{"formula": "gallium antimonide", "xc": "DFT (r2SCAN)", "distance between Sb and its 4 nearest Ga neighbours [Å]": 2.66, "k_stretch(Sb–Ga) for the 4 nearest Ga atoms [eV/Å²]": 5.1}